Calculated properties

Formula  Symmetry  System  Method  net magnetic moment μ [μB per atom]
Co6NiPt  P4/mmm  2 + 2 superlattice  HSE12  1.55
ordered TiFe₂Al₀.₅Ga₀.₅  Pmma  SL with (m, n) = (2, 2)  GGA-PBEsol  0.12